First-principles data

With HSE06, we obtain for LaHS2 (space group P21/m) a theoretical band gap of 3.42 eV.
With HSE06+D3(BJ), we obtain for HfSnS4 (space group P3m1) (-1.5% biaxial strain in the (0001) plane) a theoretical band gap of 1.87 eV.
Calculations on LaMg4Ge3 (space group P4/mmm) with HSE06 yield a theoretical band gap of 0.00 eV.
With HSEsol, we obtain for SrNiIn3 (space group Fmm2) a theoretical band gap of 0.00 eV.